Simulation summary

formula; space group; case; theory; E_surf [J/m2]
monoclinic Fe1 O1 (10-1); C2/c; top layer Fe1 O1, then Fe1 O1; r2SCAN+U; 0.8
monoclinic Lu2 O7 Ti2 (110); C2/m; top layer O, then O and Lu; r2SCAN; 1.2
tetragonal As1 Cr1 Pd5 (101); P4/mmm; top layer half a layer of Pd, then Pd and Pd; r2SCAN; 1.5
tetragonal Cu2 Ho2 In1 (110); P4/mbm; top layer half a layer of In, then Ho; r2SCAN; 1.4
tetragonal Ca1 Fe2 P2 (101); I4/mmm; top layer P, then Fe; r2SCAN; 1.2
triclinic Ba2 O7 V2 (100); P-1; top layer half a layer of O, then O; r2SCAN; 0.5
cubic Pt3 V1 (110); Pm-3m; top layer half a layer of VPt, then 2 Pt; r2SCAN; 2.3
monoclinic C6H12ClCuNO5 (010); Cc; top layer H, then Cl, O, CuCH2, H, OH, N, O, C, C and C2H2; r2SCAN+rVV10; 0.2
orthorhombic Cu2 Ti1 (110); Cmcm; top layer Cu, then Ti; r2SCAN; 2.1
Pt3In2; P63/mmc; (0001) surface, ending in In over 3 Pt; r2SCAN; 1.1
trigonal Ba5 Cr5 O14 (10-10); P-3m1; top layer O (out of Ba2CrO2), then Ba2CrO (out of Ba2CrO2) and O; r2SCAN; 0.9
orthorhombic Al1 Mo1 O4 (010); Cmmm; top layer O, then AlMoO2; r2SCAN+U; 0.8